Crystal; Symmetry; Theory; Remark; Result
SmPdGe; Cmcm, no. 63; GGA-PBEsol; -; "N(E) within ~0.4 eV of EF 2.825 states/eV per atom; maximum site-projected spin moment 5.524 Bohr magnetons"
HfTi4S10; P-3m1; r2SCAN+D3(BJ); -; volume per atom 19.7 Å³/atom
CrCo5; P-62m, no. 189; GGA-PBEsol; doubtful; "N(E) within ~0.2 eV of EF 1.048 states/eV per atom; spin polarization P close to the Fermi level -20.67 %; maximum site-projected spin moment 1.293 Bohr magnetons"
In4N2PAs; P3m1, no. 156; r²SCAN; -; heat of formation -0.03 eV per atom